1. FrScSe2 in #194, point defect Cs_Fr, 1 out of 8: HISS computed largest Eg near the Fermi energy 2.636 eV, computed gap between the highest occupied and lowest unoccupied levels 2.636 eV
2. Sb2SeTe2 in #10: rVV10 ΔEf -0.1 eV/atom
3. V2WFe in Fm-3m, (110) surface, 6.2 Å film: PBEsol (remark: doubtful) surface energy σ 3.2 J/m2
4. Zr5FeZn4 in #123: WC net magnetic moment μ 0.1 μ_B/atom
5. Rb2NaIrBr6 in P-3m1: PET-OMAD-S+D3(BJ) (machine-learned potential) lowest zone-center optical phonon frequency (negative if imaginary) 23.61 cm⁻¹
6. Sr2ZnGa2 in #12: HSE06 average DOS within approximately ±0.4 eV of the Fermi level 0.492 states/eV per atom
7. ScAlNb2O8 in #8, neutral point defect V_O (site 3 of 8), periodic cell with 36 atoms: PBEsol net spin magnetic moment per cell 1.983 μB
8. SbAlTe3 in P-1, Hf substituting for Sb, 1 in 6: r2SCAN lattice constant a 4.110 angstrom, b lattice parameter 8.180 angstrom, lattice parameter c 10.89 angstrom, mean distance between the dopant and its 6 nearest neighbours 2.919 angstrom, relative variation of the volume per atom -1.083 %